Simulation summary

A complex of hafnium replacing gallium and lithium replacing gallium (HfGa–LiGa) in β-gallium(III) oxide in C2/m, monoclinic (charge 0, spin 1/2, on the Ga site with 6 O at a mean 2.00 Å and the Ga site with 6 O at a mean 2.00 Å, about C1 symmetry, nucleus: Ga with 6 O at 1.93 to 2.06 Å, 2.06 Å from the atom with the most spin) was studied in DD-PBE0 on HSE06 geometries (remark: the isotropic part lacks core polarization), where its isotropic hf interaction constant a of ⁶⁹Ga equals -43.8 MHz and its Ga-69 dipolar hyperfine constant A_dip (A∥ = A_iso + 2A_dip) equals -0.46 MHz. A complex of tin replacing gallium and hydrogen in an interstitial position (Sn_Ga–Hᵢ) in α-gallium(III) nitride (charge +1, spin 1/2, about Cs symmetry, nucleus: Ga with 4 N at 1.93 to 1.96 Å, 3.23 Å from the atom with the most spin, mean of 2 alike) was studied in DFT-HSE06 (remark: this charge is never the stable one; the isotropic part lacks core polarization), where its isotropic hf interaction constant a of ⁶⁹Ga equals -12.1 MHz and its Ga-69 dipolar hyperfine constant A_dip (A∥ = A_iso + 2A_dip) equals -0.45 MHz.